- Fe6IrGa [R-3m], neutral vacant iron site (next to 4 Fe, 3 Ga and 1 Ir), supercell size: 32 atoms, reference: pure elements: DFT-PBEsol defect formation energy 1.3 eV
- PtAu4Ag4 [I4/mmm]: PET-OMat-S (machine-learned potential) shear modulus (Hill average) 26.37 GPa, Young's modulus (Hill average) 73.77 GPa, elastic constant C11 176.8 GPa, elastic constant C12 87.37 GPa, elastic constant C13 105.1 GPa, elastic constant C33 144.5 GPa